{"formula": "β-Ga2O3", "sg": "C2/m", "case": "Se on O's site, on the O site with 3 Ga neighbours at a mean 1.91 Å, net spin 1 μB at charge +3 and 0 μB at charge +2", "xc": "DD-r²SCAN + one-dimensional multiphonon theory with HSE06 coupling", "remark": "one charge is never the lowest (negative U); the host also self-traps holes; the repulsion is overstated; such values missed their lab check badly, and real capture can be far faster", "direct multiphonon capture cross-section at 300 K (hole capture at charge +2) [cm²]": 1e-23}
{"formula": "adsorbed TDMAHf on an adsorbate-free TaC(100) surface", "case": "intact molecule, surface coverage 0.78 nm^-2", "xc": "rev-vdW-DF2", "remark": "the same calculation in r2SCAN+rVV10 missed its lab check", "adsorption energy (negative if bound) [eV]": -3.17}
{"formula": "germanium (Ge)", "case": "pair made of sulfur at a substitutional site and phosphorus at a substitutional site, at the measured lattice, charge +1, C3v symmetry, atom: the defect's S, with 3 Ge as neighbours", "xc": "r2SCAN meta-GGA", "single-atom (Einstein) wavenumber (stiffest axis, with all other atoms held) [cm-1]": 280, "single-atom (Einstein) wavenumber (middle axis, with all other atoms held) [cm-1]": 280, "single-atom (Einstein) wavenumber (softest axis, with all other atoms held) [cm-1]": 134}
{"formula": "the reaction Co(CO)2(NO)* → Co(CO)(NO)* + CO* on Co/Si-terminated CoSi2(110)", "xc": "RPBE//rev-vdW-DF2", "remark": "the saddle has no imaginary mode on a rigid slab", "activation barrier from the adsorbed reactant [eV]": 0.00}
{"formula": "GaN(0001) covered with ¾ Cl per top-layer Ga", "case": "one impact of a neutral 35 eV Ar atom, incidence angle 0° from the normal, aiming point displaced 0.1 Å from the centre of the widest gap between the outermost atoms, closest approach of the incident line 0.89 Å to Ga 0.1 Å down and 0.96 Å to N 0.7 Å down from the top, substrate temperature 0 K, at the moment of largest force on the projectile", "xc": "r²SCAN+rVV10 on r²SCAN geometries", "remark": "not checked against measurements; one trajectory, not a mean", "potential energy (relative to the slab at rest and the projectile far away) [eV]": 15.96}
{"formula": "zinc oxide (ZnO)", "case": "pair made of silicon on the zinc site and copper on the zinc site, lowest-energy configuration for each charge state", "xc": "HSEsol", "remark": "not checked against measurements", "lowest principal value of the elastic dipole (positive if it expands the crystal) (charge +2, Fermi level at the valence band top) [eV]": -2.2, "middle principal value of the elastic dipole (positive if it expands the crystal) (charge +2, Fermi level at the valence band top) [eV]": 2.4, "highest principal value of the elastic dipole (positive if it expands the crystal) (charge +2, Fermi level at the valence band top) [eV]": 3.9}
{"formula": "hydroxylated m-ZrO₂(1̄11) at a bridging OH coverage of 4.5 nm⁻²", "case": "F atom (bonded to Hf, and to Zr of the surface; one of 2 alike) of intact adsorbed HfF4, areal coverage of 0.75 per square nanometer", "xc": "r²SCAN ΔSCF on r²SCAN+rVV10 geometries", "remark": "its lab check passed, but had no case like this; a bond of the surface opens", "core-level F 1s binding energy (from the vacuum level of the adsorbate-free surface, calibrated to one measured line) [eV]": 690.18}
{"formula": "homogeneous gas-phase step Sc(N(CH₃)₂)3 + O ⟶ OH + Sc(CH₃NCH₂)(N(CH₃)₂)2", "xc": "collision theory for hard spheres 5 Å across", "remark": "not checked against measurements; no saddle was found, and the real rate may be far lower; one step's saddle wasn't found in DFT; the pair may be trapped as a complex", "log10 of an upper bound on the rate constant in cm³ molecule⁻¹ s⁻¹ (100 °C, high-pressure limit)": -9.2, "log10 of an upper bound on the rate constant in cm³ molecule⁻¹ s⁻¹ (200 °C, high-pressure limit)": -9.2, "log10 of an upper bound on the rate constant in cm³ molecule⁻¹ s⁻¹ (300 °C, high-pressure limit)": -9.1, "log10 of an upper bound on the rate constant in cm³ molecule⁻¹ s⁻¹ (400 °C, high-pressure limit)": -9.1}
{"formula": "amorphous InGaZnO_x (In/Ga/Zn molar ratio 1/3/6)", "case": "O atom (bonded to 2 Ga and 1 Zn; 3.37 Å from the defect) at interstitial H (charge -1; as a hydroxyl; nearest metals Zn at 2.5 Å, Ga at 2.5 Å, Zn at 2.5 Å, Ga at 2.7 Å and Zn at 3.0 Å)", "xc": "r2SCAN meta-GGA", "remark": "such values missed their lab check; a learned potential made the glass; metals trap two of the electrons, and in HSE06 such forms are almost never as stable as charge +1; includes a lasting rearrangement of the glass", "quadrupole coupling C_Q of ¹⁷O [MHz]": 5.60, "field-gradient asymmetry η": 0.10}
{"formula": "Si0.5Ge0.5(100), with OH on each dimer's Si and H on its Ge, on alternate sides of the row", "case": "etch step (*GeH)(*Si)2Si(OH) + HBr(g) → (*GeH)(*Si)SiBr(OH) + *SiH (HBr breaking the Si-Si back bond), at a site where one Si atom starts bonded to O at 1.66, Si at 2.35, Si at 2.37, Ge at 2.47 Å, 1.22 nm² cell", "xc": "r²SCAN+rVV10", "remark": "one random arrangement of the alloy; other bonds change too", "length of the new Si-Br bond in the product [Å]": 2.27, "length of the new Si-H bond in the product [Å]": 1.49}
{"formula": "migration of Ge atoms through the bulk copper lattice", "xc": "GGA-PBEsol", "remark": "the same calculation in r2SCAN missed its lab check", "energy of the substitutional Ge above the most stable state of Ge there [eV]": 0.00, "energy of the pair of substitutional Ge and a vacancy on Cu sites above the most stable state of Ge there [eV]": 1.05}
{"formula": "zinc-blende InP", "sg": "F-43m", "case": "Se on P's site next to interstitial H, charge 0, C3v symmetry, local vibrational mode: the 2nd highest of 2 found about its light atoms, a bend or wag of H across its bond to In, 2-fold degenerate", "xc": "r2SCAN meta-GGA", "share of the mode's kinetic energy (on the defect's H)": 0.97}
{"formula": "β-Si3N4(0001) with 6.0 NH2 and 6.0 NH per nm²", "case": "reaction N-H* + Si2H6 → N-SiH2(SiH3)* + H2 (first ligand exchange), 1.50 nm² cell", "xc": "transition-state theory on RPBE//r²SCAN+rVV10", "remark": "r2SCAN+rVV10 missed its lab check on barriers", "log10 of the rate of crossing the barrier in s⁻¹ (from the gas at 1 Torr, per free site, 100 °C)": -21.9, "log10 of the rate of crossing the barrier in s⁻¹ (from the gas at 1 Torr, per free site, 200 °C)": -17.0, "log10 of the rate of crossing the barrier in s⁻¹ (from the gas at 1 Torr, per free site, 300 °C)": -13.8, "log10 of the rate of crossing the barrier in s⁻¹ (from the gas at 1 Torr, per free site, 400 °C)": -11.5}
{"formula": "surface reaction HCOOH_ads → CHOH_ads + O_ads on Rh(111) with 9.9 × 10¹⁴ cm⁻² of preadsorbed F", "case": "lateral cell area: 1.01 nm²", "xc": "optB88-vdW//rev-vdW-DF2", "remark": "the same calculation in rev-vdW-DF2 missed its lab check on clean surfaces' barriers; the barrier may be too high, as the path starts above the reactants' lowest state; only an estimate, as no saddle converged; the clean surface's value is doubtful", "energy of the transition state less that on the clean surface, both relative to the gas [eV]": 0.90}
{"formula": "ZnMgO₂", "sg": "#26", "case": "interstitial phosphorus atom, chemically ordered alloy", "xc": "r2SCAN meta-GGA", "remark": "this charge state isn't settled", "Bader charge of the P atom (defect charge +5) [e]": 3.88, "Bader charge of the P atom (defect charge +3) [e]": 2.29, "Bader charge of the P atom (defect charge +1) [e]": 1.15, "Bader charge of the P atom (defect charge 0) [e]": 0.37, "Bader charge of the P atom (defect charge -1) [e]": -0.27}
{"formula": "In–P bond cleavage in In(OH)₂(H₂O)-PH₂ (a cluster model of InP) by HF in aqueous solution", "case": "2 additional explicit water molecules, 1 M etchant, pathway in which the metal first binds the incoming group", "xc": "LC-ωPBE-D3(BJ)/SMD//B3LYP-D4", "remark": "this method missed its lab check; includes the metal's uptake of water; the metal may hold too few waters", "Gibbs energy of the reactant complex relative to the separated reactants (25 °C) [kJ/mol]": -14.0, "Gibbs energy of the first transition state relative to the separated reactants (H transfer, 25 °C) [kJ/mol]": 51.5, "Gibbs energy of the first intermediate relative to the separated reactants (with the bond whole and no new group other than water on the metal, 25 °C) [kJ/mol]": 15.2, "Gibbs energy of the second transition state relative to the separated reactants (In-F forms and In-O breaks, 25 °C) [kJ/mol]": 41.7, "Gibbs energy of the second intermediate relative to the separated reactants (with the bond whole and a new group other than water on the metal, 25 °C) [kJ/mol]": 1.3, "Gibbs energy of the third transition state relative to the separated reactants (In-P breaks, 25 °C) [kJ/mol]": 9.8}
{"formula": "amorphous Ga-Zn oxide (Ga:Zn = 5:1)", "case": "O atom (neighbours Ga at 1.81 Å (which has 4 O), Ga at 1.88 Å (4 O), Ga at 1.88 Å (5 O)), defect-free, quenched sample 5, 1 eV broadening, energy scale calibrated to ZnO's measured peak", "xc": "LAK with a full core hole on r²SCAN geometries", "remark": "such values missed their lab check; a learned potential made the glass", "onset of the O K-edge absorption (where the cross-section reaches 0.25 Mb) [eV]": 533.08, "centroid of the O K-edge absorption (over 528 to 548 eV) [eV]": 539.07, "peak energy of the O K-edge absorption (the only peak) [eV]": 536.1}
{"formula": "[Hf(C₆H₅O₇)(H₂O)₅]⁺ in aqueous solution", "case": "square antiprismatic, singlet, ligand bound by 1 alcohol O and 2 carboxyl O, protonated at carboxyl O; ligand, in any protonation state: citrate", "xc": "ωB97M-V/SMD//B3LYP-D4 with no outer waters", "Wiberg bond order from Hf to the ligand's alcohol O": 0.67, "lowest Wiberg bond order from Hf to the ligand's carboxyl O": 0.49, "highest Wiberg bond order from Hf to the ligand's carboxyl O": 0.54, "lowest Wiberg bond order from Hf to water": 0.32, "highest Wiberg bond order from Hf to water": 0.38}
{"formula": "aqueous conversion of [Hf(C6H4NO2)(OH)5]²⁻ (pentagonal bipyramidal, singlet, ligand bound by 1 carboxyl O and 1 ring N) to [Hf(C6H4NO2)(OH)5]²⁻ (octahedral, singlet, ligand bound by 1 carboxyl O)", "case": "ligand, in any protonation state: picolinate", "xc": "ωB97M-V/SMD//B3LYP-D4 with no outer waters", "remark": "not checked against measurements", "standard Gibbs energy change at 25 °C [kJ/mol]": -4.1}
{"formula": "zinc-blende ZnS(110) with one H₂S per outermost Zn, two thirds intact and one third as SH + H", "case": "C atom (in C2H6S; bonded to 3 H and C) of reacted EtSH (bonded to the surface, from which H2S came loose), areal coverage of 0.82 per square nanometer", "xc": "r²SCAN ΔSCF on r²SCAN+rVV10 geometries", "remark": "its lab check passed, but had no case like this; the surface is metastable, as it has a lower form; other products may be lower", "core-level C 1s binding energy (from the vacuum level of the adsorbate-free surface, calibrated to one measured line) [eV]": 290.09}
{"formula": "diamond (carbon)", "case": "indium at a substitutional site, charge +1, spin 1, about C3v symmetry, nucleus: C with 4 C at 1.48 to 1.56 Å, 1.48 Å from the atom with the most spin, mean of 3 alike", "xc": "DD-PBE0 on HSE06 geometries", "isotropic ¹³C hyperfine coupling a [MHz]": -6.88, "axial ¹³C hyperfine coupling b (A∥ = a + 2b) [MHz]": 1.11, "net spin on the atom (in its Voronoi cell) [electrons]": 0.005}
{"formula": "the reactant complex of the gas-phase protolysis SiBr(OH)3 + H2O → Si(OH)4 + HBr", "case": "singlet", "xc": "ωB97X-D3(BJ)", "H-Br distance (bond that the reaction forms) [Å]": 3.37, "H-Br Mayer bond order (bond that the reaction forms)": 0.00}
{"formula": "hydroxylated m-HfO₂(001) at a bridging OH coverage of 7.6 nm⁻²", "case": "surface Hf atom (bonded to 7 O; 1.4 Å below the adsorbate-free surface's top heavy atom) beside reacted XeF2 (split into Xe (with no bond to the surface) and 2 × F (on Hf)), areal coverage of 0.95 per square nanometer", "xc": "r²SCAN ΔSCF on r²SCAN+rVV10 geometries", "remark": "its lab check passed, but had no case like this; its calibration, in a metal, may not carry over; other products may be lower; less sure for a transition metal in a compound", "core-level Hf 4f7/2 binding energy (from the vacuum level of the adsorbate-free surface, calibrated to one measured line) [eV]": 21.13}
{"formula": "4H-SiC", "sg": "P63mc", "case": "B on Si's site next to Ga on Si's site, 4H polytype, charge -1, C1 symmetry, local vibrational mode: the highest of 3, in a phonon gap", "xc": "RPBE at r²SCAN's lattice", "remark": "its lab check passed, but had no case like this", "harmonic wavenumber (96-site cell, one k-point) [cm-1]": 693}